Simulation summary

monoclinic HfO₂ (P2₁/c), Au incorporated on the Hf sublattice (Au_Hf), net spin 0 μB at charge -3 and 1 μB at charge -4; HISS (remark: it has rearranged away from the named sites; one charge is never the lowest (negative U)); total mass-weighted distortion ΔQ (-3/-4) 7.09 amu^½ Å; largest shift in atomic position between the relaxed -3 and -4 charge states 0.56 Å